## Ga adatom on a free-standing 1H-MoSe2 monolayer containing a single top-layer Se vacancy, adsorption from the upper side, 80 sheet atoms per supercell
r2SCAN+rVV10 results
top filled electronic level, measured from the vacuum level on the side where the atom sits: -5.46 eV
E_LUMO vs. vacuum level on the side with the atom: -4.57 eV

## one Bi atom on defect-free freestanding single-layer 1T-PtS2, adsorption minimum, periodically repeated 48-atom sheet
r2SCAN+rVV10 results
top filled electronic level, measured from the vacuum level on the side where the atom sits: -5.40 eV
E_LUMO vs. vacuum level on the side with the atom: -4.75 eV

## one Pb atom on free-standing monolayer 1H-WS2 with a vacancy of one W and all its six S neighbours, where it lands, in a periodic sheet of 74 atoms
HSE06+rVV10 on r2SCAN+rVV10 geometries results
top filled electronic level, measured from the vacuum level on the side where the atom sits: -6.06 eV
E_LUMO vs. vacuum level on the side with the atom: -5.14 eV

## one Zr atom on free-standing pristine monolayer h-BN, where it lands, in a periodic sheet of 72 atoms
r2SCAN+rVV10 results
top filled electronic level, measured from the vacuum level on the side where the atom sits: -3.16 eV
E_LUMO vs. vacuum level on the side with the atom: -2.03 eV

## free-standing monolayer 1H-MoS2 with two S vacancies, one in each face and as close as they can be, at 6% biaxial tension, periodically repeated sheet, 79 atoms in the repeat unit
r2SCAN+rVV10 results
HOMO level (vacuum level = 0): -5.77 eV
lowest unoccupied molecular orbital (LUMO) energy with respect to vacuum: -5.45 eV

## Ru on free-standing 1L h-BN with a V_B under +2% biaxial strain (tensile), adsorption minimum, periodically repeated 71-atom sheet
r2SCAN+rVV10 results
top filled electronic level, measured from the vacuum level on the side where the atom sits: -4.43 eV
E_LUMO vs. vacuum level on the side with the atom: -3.49 eV

## In on free-standing 1L h-BN with a V_B under +2% biaxial strain (tensile), adsorption minimum, periodically repeated 71-atom sheet
HSE06+rVV10 on r2SCAN+rVV10 geometries results
top filled electronic level, measured from the vacuum level on the side where the atom sits: -6.18 eV
E_LUMO vs. vacuum level on the side with the atom: -3.32 eV

## one Sc atom on defect-free freestanding single-layer 1T-PtSe2, adsorption minimum, periodically repeated 48-atom sheet
r2SCAN+rVV10 results
top filled electronic level, measured from the vacuum level on the side where the atom sits: -4.99 eV
E_LUMO vs. vacuum level on the side with the atom: -4.55 eV

## one Mo adatom on free-standing monolayer 1H-MoS2 with a 21.8° pentagon-heptagon tilt boundary containing S-S bonds, adsorption minimum, periodically repeated 120-atom sheet
HSE06+rVV10 on r2SCAN+rVV10 geometries results
remark: the cell has a second, opposite boundary; the spin state depends on the k-mesh
top filled electronic level, measured from the vacuum level on the side where the atom sits: -5.82 eV
E_LUMO vs. vacuum level on the side with the atom: -5.39 eV

## one Mg atom on an ideal, vacancy-free InSe ML membrane (freestanding), adsorption minimum, periodically repeated 64-atom sheet
r2SCAN+rVV10 results
top filled electronic level, measured from the vacuum level on the side where the atom sits: -4.31 eV
E_LUMO vs. vacuum level on the side with the atom: -3.84 eV

## one calcium atom on an unsupported hexagonal BN monolayer with a 21.8° tilt boundary of five- and seven-membered rings, with N-N bonds, adsorption from the upper side, 96 sheet atoms per supercell
HSE06+rVV10 on r2SCAN+rVV10 geometries results
remark: the cell has a second, opposite boundary
top filled electronic level, measured from the vacuum level on the side where the atom sits: -4.87 eV
E_LUMO vs. vacuum level on the side with the atom: -2.10 eV

## single Ni atom on freestanding monolayer 1H-WSe2 with one W and three adjacent Se atoms removed from the upper face, adsorption from the upper side, 77 sheet atoms per supercell
r2SCAN+rVV10 results
top filled electronic level, measured from the vacuum level on the side where the atom sits: -5.01 eV
E_LUMO vs. vacuum level on the side with the atom: -4.42 eV